formula; symmetry; functional; magnetic anisotropy energy density [MJ/m³]; MAE [meV per magnetic atom]
Ni6PdCu5; Immm; r2SCAN + SOC; 0.0027; 0.0004
Ga2Co3Ta; P4/mmm, #123; r2SCAN + SOC; 0.36; 0.056